DFT results

* In6Ga (C2/m), Si_In (next to 2 Ga and 10 In), on 1 of 24 sublattice sites: r²SCAN (remark: doubtful) density of states N(E) averaged over approximately E_F ± 0.4 eV 0.394 states/eV per atom
* LaRuZn(10-10) surface (P-62m), 12.0 Å thick film: HSE06 vacuum work function 2.82 eV
* HfZr3Sb2As2 (P3m1), neutral Va_Zr (site 2 of 3), 32 atoms per supercell, pure elements as reference: BEEF-vdW (remark: doubtful: it includes the strain energy of another functional's geometry) E_f 2.63 eV
* Ag2In4BiSbTe4 (C222): PBEsol calculated electronic band gap 0.00 eV
* Ba2Zn6In (P-3m1): PBEsol θ_D from the mean sound velocity 184.5 K
* chromium monogermanide (CrGe), (10-10) surface slab, thickness ≈ 12 Å: HSE06 vacuum work function 4.48 eV
* VPtGa (I4mm): HSEsol density of states N(E) averaged over approximately E_F ± 0.2 eV 0.535 states/eV per atom, avg. Fermi velocity v_F 3.017 10⁵ m/s
* Nb3WMo4 (P4/mmm), Ti_W, on 1 of 4 sublattice sites: PET-OMAD-S (machine-learned potential) substitution energy E_sub -0.30 eV
* Mn3Pt2Ni5 (Pmmm): MACE-MPA-0 (machine-learned potential) (remark: doubtful: it relaxed to a cell whose proportions differ from the given one's by over 8%) Voigt–Reuss–Hill shear modulus 69.70 GPa, aggregate Young's modulus Y (VRH) 182.4 GPa, ν_H 0.309, polycrystalline longitudinal sound velocity 4.776 km/s, shear sound speed (polycrystalline) 2.512 km/s, θ_D from the mean sound velocity 357.9 K
* Mg2CuInS4(100) surface (I-42m), 11.2 Å thick film: PBEsol γ_surf 1.14 J/m²
* Ta2W2Se7Te (Pm), Nb_Ta (next to 5 Se and 1 Te), on 1 of 4 sublattice sites: r²SCAN+rVV10 length of lattice vector a 5.908 Å, b-axis lattice constant 3.409 Å, lattice constant c 13.14 Å, average distance from the dopant site to its 6 nearest neighbors 2.618 Å, volume change per atom -0.051 %
* Sc8C2O(110) surface (C2/m), 11.2 Å thick film: PBEsol density of states N(E) averaged over approximately E_F ± 0.2 eV 1.208 states/eV per atom
* CsRbH2Cl4 (I422): HSE06 calculated direct band gap 6.581 eV
* Ta6CrRu(100) surface (I4/mmm), 4.5 Å thick film: r²SCAN density of states N(E) averaged over approximately E_F ± 0.2 eV 1.298 states/eV per atom
* SrCa7N4H4 (R3m): HSE06 alloy formation enthalpy from the Fd-3m parent compounds Sr2NH and Ca2NH 7.933 meV per atom
* TlHClBr (Cm), I substituting for Cl, 1 in 8: HSE06 length of lattice vector a 8.959 Å, b-axis lattice constant 5.203 Å, lattice constant c 7.350 Å, mean separation between the doped site and its nearest neighbour (NN) 1.898 Å, volume change per atom 1.095 %